According to binary-encounter-Bethe (BEB) theory on Hartree-Fock orbitals with an ωB97M-V threshold, gaseous AlHF (name: fluorohydridoaluminium) (remark: not checked against measurements) has a total electron-impact ionization cross section at 70 eV of 4.36 Å², a total electron-impact ionization cross section at 100 eV of 4.20 Å², a total electron-impact ionization cross section at 200 eV of 3.34 Å², a total electron-impact ionization cross section at 500 eV of 1.99 Å² and a total electron-impact ionization cross section at 1000 eV of 1.22 Å².